Computed values

Q: What does HSE06 on r²SCAN+rVV10 geometries give for polar orthorhombic (Pca21) ZrO2 with Er on 6.25% of the cation sites and compensating vacancies on 1.56% of the O sites ((001) film at +2% biaxial strain, one quasi-random Zr30Er2O63 cell, uniform polarization reversal with the polar and spacer layers swapping roles) (remark: not checked against measurements; the path passes a structure below both polar states; probably an upper bound; may be too low, as this method's own top may lie elsewhere)?
A: The ferroelectric switching barrier is 3.4 meV per formula unit.

Q: What does HSE06-D3(BJ)//r²SCAN+rVV10 give for the reaction Si-O-H* + GaMe3 → Si-O-GaMe2* + CH4 (next cycle's ligand exchange; following O-H* + SiCl4 → O-SiCl3* + HCl and then O-SiCl3* + H2O → O-SiCl2(OH)* + HCl and then O-SiCl2(OH)* + H2O → O-SiCl(OH)2* + HCl and then O-SiCl(OH)2* + H2O → O-Si(OH)3* + HCl; the grafted Si is bonded to one O of the surface) on low-cristobalite SiO<sub>2</sub>(101) carrying 4.9 single (Q³) SiOH groups per 100 Å² (simulation box cross-sectional area: 1.63 nm2)?
A: The slab ε<sub>LUMO</sub> referenced to the vacuum level (after the step, any evolved gas removed) is -1.41 eV.

Q: What does r²SCAN give for the Lu<sub>Hf</sub>-Lu<sub>Hf</sub> associate in baddeleyite-type hafnia (total spin moment of 1 μB in the -1 charge state and 0 μB in the -2 charge state, with a metastable structure in the -2 charge state) (remark: one charge is never the lowest (negative U); the pair isn't bound at some charges; from an extrapolated curve; such values missed their lab check)?
A: The Franck–Condon relaxation energy in charge state -1 after a vertical transition from charge state -2 is 0.42 eV and the S<sub>HR</sub> in charge state -1, from the geometry of charge state -2 is 12.

Task: estimate the RPBE//rev-vdW-DF2 result for the reaction Al(Me-amd)(CH3)* → Al(CH3)* + Me-amd* on Al/Cu-terminated θ-CuAl2(101) (Me-amd: N,N'-dimethylacetamidinate).
Answer: activation energy (E<sub>a</sub>) relative to the adsorbed reactant state 0.65 eV